Si: silicon with 1 C and 4 O added, structure 916df4 by r2SCAN -> energy change from the start -0.35 eV
HfO2: polar orthorhombic HfO2 with 1 N and 3 H added, and 1 O removed, in charge state −1, structure dd8f58 by PBEsol -> energy change from the start -0.38 eV